Formula; Space group; System; Functional; Remark; Electronic DOS in a window of about ±0.2 eV centered on the Fermi energy [states/eV per atom]
RuPdGeSi; No. 4; -; PBEsol; -; 0.155
Mn-Pt compound Mn3Pt; No. 194; (0001) slab, 4.0 Å thick film; revPBE; doubtful; 1.309
beta-brass (CuZn); Pm-3m; (110) surface, 8.4 Å film; LDA; -; 0.373
GeSb2Se2Te2; No. 166; (11-20) slab, 8.5 Å thick film; PBE; -; 0.303